Computed values

With an optimally tuned hybrid (PBE-based, with a spin-orbit correction), we obtain for calcite-type zinc(II) carbonate a theoretical Eg,dir − Eg,fund (OT hybrid functional) of 0.97 eV.
Calculations on beta-zinc tetraborate with an optimally tuned hybrid (PBE-based, with a spin-orbit correction) yield a theoretical Eg,dir − Eg,fund (OT hybrid functional) of 0.20 eV.
With an optimally tuned hybrid (PBE-based, with a spin-orbit correction), we obtain for Ba2P7I in P21/m, #11 a theoretical Eg,dir − Eg,fund (OT hybrid functional) of 0.25 eV.
Calculations on 6R-PbI2 in R-3m with an optimally tuned hybrid (PBE-based, with a spin-orbit correction) yield a theoretical Eg,dir − Eg,fund (OT hybrid functional) of 0.00 eV.
With an optimally tuned hybrid (PBE-based, with a spin-orbit correction), we obtain for ZrS2Cl2 in P-1 a theoretical Eg,dir − Eg,fund (OT hybrid functional) of 0.05 eV.
Calculations on Li2Ca4O5 in P-3m1, #164 with an optimally tuned hybrid (PBE-based) yield a theoretical Eg,dir − Eg,fund (OT hybrid functional) of 0.45 eV, a tuned fraction of short-range exact exchange of 28.7 % and a spread Ω of the Wannier function used in the optimal tuning of 1.16 Å².
With an optimally tuned hybrid (PBE-based, with a spin-orbit correction), we obtain for orthorhombic perovskite lanthanum gallium oxide a theoretical Eg,dir − Eg,fund (OT hybrid functional) of 0.08 eV.
Calculations on Pb(AsF6)F3 in C2/c with an optimally tuned hybrid (PBE-based, with a spin-orbit correction) yield a theoretical Eg,dir − Eg,fund (OT hybrid functional) of 0.03 eV.
With an optimally tuned hybrid (PBE-based, with a spin-orbit correction), we obtain for Ba3Sc2O5I2 in I4/mmm, #139 a theoretical Eg,dir − Eg,fund (OT hybrid functional) of 0.01 eV.
With an optimally tuned hybrid (PBE-based), we obtain for zircon-type scandium(III) phosphate in I41/amd, #141 a theoretical Eg,dir − Eg,fund (OT hybrid functional) of 0.30 eV, a tuned fraction of short-range exact exchange of 32.9 % and a spread Ω of the Wannier function used in the optimal tuning of 0.89 Å².
With an optimally tuned hybrid (PBE-based), we obtain for NaVO2(OH)2 in Fdd2, #43 a theoretical Eg,dir − Eg,fund (OT hybrid functional) of 0.00 eV, a tuned fraction of short-range exact exchange of 24.3 % and a spread Ω of the Wannier function used in the optimal tuning of 1.20 Å².
Calculations on ZrBrCl in P-3m1, #164 with an optimally tuned hybrid (PBE-based, with a spin-orbit correction) yield a theoretical Eg,dir − Eg,fund (OT hybrid functional) of 0.71 eV.
With an optimally tuned hybrid (PBE-based, with a spin-orbit correction), we obtain for chalcopyrite lithium indium ditelluride in I-42d, #122 a theoretical Eg,dir − Eg,fund (OT hybrid functional) of 0.00 eV.
Calculations on chalcopyrite CuGaS2 in I-42d with an optimally tuned hybrid (PBE-based, with a spin-orbit correction) yield a theoretical Eg,dir − Eg,fund (OT hybrid functional) of 0.00 eV.
Calculations on BiPO4 in I41/a with an optimally tuned hybrid (PBE-based, with a spin-orbit correction) yield a theoretical Eg,dir − Eg,fund (OT hybrid functional) of 0.02 eV.
With an optimally tuned hybrid (PBE-based), we obtain for calcium diamide in I41/amd, #141 a theoretical Eg,dir − Eg,fund (OT hybrid functional) of 0.17 eV, a tuned fraction of short-range exact exchange of 37.0 % and a spread Ω of the Wannier function used in the optimal tuning of 1.37 Å².
With an optimally tuned hybrid (PBE-based, with a spin-orbit correction), we obtain for PbMgI4 in C2/m a theoretical Eg,dir − Eg,fund (OT hybrid functional) of 0.22 eV.
With an optimally tuned hybrid (PBE-based, with a spin-orbit correction), we obtain for NaYO2 in R-3m a theoretical Eg,dir − Eg,fund (OT hybrid functional) of 0.00 eV.